Calculations on B2SbAs [P-4m2] with r2SCAN+D3(BJ) yield a volume per atom of 15.7 A^3/atom.